cyclo[C(CCH2)CCHCHCH]* on Ru/Si-terminated CsCl-type RuSi(110) was studied in rev-vdW-DF2, where its total net Bader charge summed over the adsorbate atoms equals -1.86 e, its change in work function due to adsorption of one adsorbate per 0.97 nm² equals -0.46 eV and its top harmonic vibrational frequency of the adsorbed species equals 3131 cm⁻¹.
La in place of Hf at the head-to-tail 90° domain wall on (011) in polar orthorhombic (Pca21) Hf0.5Zr0.5O2 (a twin that exchanges b and c, by the operation (a,c,b), cations ordered in planes that alternate along a, charge -1, defect at (0, 0, 0) of the non-polar parent's cell, one defect per 75 Å² of wall, wall moving with oxygen staying in its cation tetrahedron) was studied in r2SCAN on r2SCAN+rVV10 geometries (remark: not checked against measurements), where its ΔE‡ for motion of the undefected domain wall, same area of wall equals 0.054 eV.